crystal & space group & theory & colour CIELAB (L*) & colour CIELAB (a*) & colour CIELAB (b*) & colour CIELAB (C*) \\
\hline
Ba2MgAg3In4 & P-4m2, #115 & r2SCAN & 81 & 6 & 11 & 12 \\
ScCuGe & P63mc & r2SCAN & 81 & -1 & 9 & 9 \\
Pd3PtSe4 & P4_2/m, #84 & r2SCAN & 72 & 3 & 8 & 8 \\
Pd6Ag2BAs & R-3, #148 & r2SCAN & 78 & -1 & 1 & 1 \\
ZrCr3Ge2 & P63/mmc & r2SCAN & 77 & 3 & 2 & 4 \\
NiRh3Al4 & P4/mmm, #123 & r2SCAN & 73 & 2 & 4 & 5 \\
IrZn6 & Fm-3m, #225 & r2SCAN & 70 & 3 & -4 & 5 \\
Hf2ZrRh & P4/mmm, #123 & r2SCAN & 82 & -1 & 7 & 7 \\
Cr2AlB2 & P4/mbm & r2SCAN & 81 & -3 & 7 & 8 \\
Y2RuAg & P4/mmm & r2SCAN & 77 & 0.00 & 6 & 6 \\
SrCu2Zn3 & Cmcm, #63 & r2SCAN & 85 & 1 & 13 & 13 \\
Sr5SnSi2 & I4/mcm & r2SCAN & 73 & 2 & -4 & 4 \\